Q: What does PET-OMAD-S (machine-learned potential) give for neutral interstitial Se (Se_i) in 1T-PtSe2 (+2.4% biaxial (0001) strain, 27-atom supercell, Se-rich conditions) (remark: doubtful: it includes the strain energy of another functional's geometry)?
A: The E_form is 2.3 eV.